TaNbNi [Cmmm] by MACE-MPA-0 (machine-learned potential) → elastic Debye temperature θ<sub>D</sub> 246.3 K
YCu5Te [P4/mmm] by WC → DOS near E<sub>F</sub> (about ±0.2 eV) 0.538 states/eV per atom
orthorhombic GeNbTi [#59] by PET-OMAD-S (machine-learned potential) (remark: without LO-TO splitting) → highest optical phonon frequency at Γ 282 cm-1
HfTi2V6Mn3 [Immm], -2.4% biaxial strain in the (001) plane by GGA-PBEsol → atomic volume 12.9 Å³ per atom